First-principles data

Calculations on Ru<sub>2</sub>CsAs<sub>2</sub> in I4/mmm, tetragonal (geometry optimized at the r²SCAN level) with r2SCAN + spin-orbit coupling + Boltzmann transport with a constant mean free path (remark: the same calculation in r2SCAN missed its lab check; so anisotropic that a polycrystal's value can lie far from the mean) yield an ordinary weak-field Hall coefficient at 295 K (negative if electron-like) (field along a) of 4.59 ×10⁻¹⁰ m³/C, an ordinary weak-field Hall coefficient at 295 K (negative if electron-like) (field along c) of 4.92 ×10⁻¹⁰ m³/C and an ordinary weak-field Hall coefficient at 295 K (negative if electron-like) (averaged over directions) of 4.70 ×10⁻¹⁰ m³/C. With r²SCAN, we obtain for an interstitial H atom (H<sub>i</sub>) in C-type Y<sub>2</sub>O<sub>3</sub> (charge state +1, C1 symmetry) a bond length H-O (at the defect) of 0.990 Å, a distance H···O (to the nearest acceptor that the defect's H faces) of 1.899 Å and a net spin moment of 0 μB. Calculations on an In dangling bond with two As and one O back bonds near the interface between HfO<sub>2</sub> and In-terminated InAs(001) (0.2 Å into InAs from interface 1 (cation-terminated top (001) face of InAs, in contact with HfO<sub>2</sub>)) with r²SCAN (remark: one site in one model; shallow levels aren't counted) yield a stable charge across the gap of InAs of 1 e. Calculations on V_O defect in the interface region of a-Al<sub>2</sub>O<sub>3</sub> on a-SiO<sub>2</sub> (2.1 Å into the amorphous Al<sub>2</sub>O<sub>3</sub> from interface 2, site bonded to 3 Al, E<sub>F</sub> at the VBM of amorphous Al<sub>2</sub>O<sub>3</sub>, vs. O<sub>2</sub> molecules) with HSE (remark: one site in one model; not checked against measurements) yield a formation energy (charge 0) of 5.52 eV, a formation energy (charge -1) of 10.69 eV and a formation energy (charge -2) of 15.85 eV. Calculations on an unsupported (110) nanosheet comprising 6 cationic layers of t-ZrO<sub>2</sub> (P42/nmc) (indexed with a = 3.6 Å, b = 3.6 Å, c = 5.2 Å, coverage of 1 HCl per 26 Å² on each surface) with r2SCAN on r2SCAN+rVV10 geometries (remark: not checked against measurements) yield an energy of the crystal that it was cut from relative to the bulk monoclinic (P21/c) phase of 79.8 meV per cation. With harmonic transition-state theory on rev-vdW-DF2, we obtain for the reaction CH3NH2* → CH2NH2* + H* on Al/Co-terminated CoAl(110) (remark: this method missed its lab check on barriers) a log10 of the forward rate constant in s⁻¹ (200 °C) of 5.8, a log10 of the forward rate constant in s⁻¹ (300 °C) of 6.9, a log10 of the forward rate constant in s⁻¹ (400 °C) of 7.8, a log10 of the backward rate constant in s⁻¹ (300 °C, per site at unit coverages) of 4.3 and a log10 of the reaction probability per collision from the gas (300 °C) of -0.9. With transition-state theory on HSE06-D3(BJ)//r2SCAN+rVV10, we obtain for the reaction [C6H4N3]* + Ru(tmm)(CO)3 → [C6H4N3]Ru(tmm)(CO)2* + CO (Ru(tmm)(CO)3 = tricarbonyl(trimethylenemethane)ruthenium) at a full inhibitor layer of benzotriazole (bound by benzotriazole + OH* → C6H4N3* + H2O; 2.1 per nm²), less one molecule per cell, on amorphous SiO2 with 4.1 OH per nm² (1.45 nm² cell, gas at 10 Pa) (remark: not checked against measurements; a lower path may exist; an unconfirmed saddle; one patch of a glass that a learned potential made; the reference layer relaxed to a lower form; the slab has a lower form; with estimated vibrations) a log10 of the net rate per site in s⁻¹, ignoring competing reactions (150 °C) of -18.1, a log10 of the net rate per site in s⁻¹, ignoring competing reactions (250 °C) of -14.8 and a log10 of the net rate per site in s⁻¹, ignoring competing reactions (350 °C) of -12.5. With PBEsol on r2SCAN geometries, we obtain for slip on (001) with slip vector [110] in RhSi in P2<sub>1</sub>3, cubic (d = 1.43 Å between the atomic planes on either side of the cut) (remark: not checked against measurements) a unstable stacking fault energy (relaxed only along the normal) of 2277 mJ/m².